First-principles data

According to OFR2, Ni2VGa [No. 225] has a magnetic moment per atom of 0.0 μB/atom.
According to HSEsol, α-tin(II) sulfide has a computed band gap of 1.1 eV. As measured, it has a band gap of 1.11 eV (orthorhombic, single crystal, 77 K, indirect, optical absorption).